a-InGaZnO₄ (cooling rate 3 K/ps), O atom (neighbours Ga at 1.83 Å (which has 4 O), Ga at 1.93 Å (5 O), Zn at 2.04 Å (4 O)), undefected host, quenched structure no. 4, broadening width 1 eV, energies corrected to reproduce the experimental peak in ZnO by r²SCAN with half a core hole (remark: such values missed their lab check; a learned potential made the glass) → onset of the O K-edge absorption (where the cross-section reaches 0.25 Mb) 532.43 eV, centroid of the O K-edge absorption (over 528 to 548 eV) 539.06 eV, peak energy of the O K-edge absorption (1st of 4 peaks) 534.5 eV, peak energy of the O K-edge absorption (2nd of 4 peaks) 537.1 eV, peak energy of the O K-edge absorption (3rd of 4 peaks) 540.0 eV, peak energy of the O K-edge absorption (4th of 4 peaks) 545.0 eV